formula	symmetry	system	functional	result
Li₃YBi₂	P3̄m1	-	r2SCAN	net spin moment 0.0 μB/atom
LiZnBO₃	Cc	-	r²SCANh	low-frequency dielectric constant 8
AgCd₂AlS₄	I4̄2m	-	Boltzmann equation in r²SCAN	BTE-calculated mean phonon thermal conductivity κph at room temperature using the r²SCAN functional 2.13 W/mK; 300 K lattice thermal conductivity (LTC) in the lowest-κ direction from r2SCAN Boltzmann transport calculations 2.10 W/mK; highest-to-lowest directional ratio of lattice thermal conductivity κl at room temperature obtained by solving the BTE with r2SCAN force constants 1.02; mean relative spectral width of the phonon modes at room temperature from Boltzmann transport theory at the r²SCAN level 2.53 %; Wigner coherence term as a fraction of the total lattice thermal conductivity at room temperature (r2SCAN, Boltzmann transport) 4.20 %
Ba₃Zr₂O₇	I4/mmm	-	r²SCAN0	calculated bandgap 5.9 eV
La2MgZrO6	P21/c	(100) surface	r²SCAN+rVV10	γ_surf 1.5 J m⁻²
LiVF₃	R3c	-	r²SCAN+U	B0 73 GPa
MgBe₂Te₃	Cc	-	HSE06	calculated bandgap 2.8 eV
BeCN₂	I4̄m2	-	r2SCAN	atomic volume 9 Å³ per atom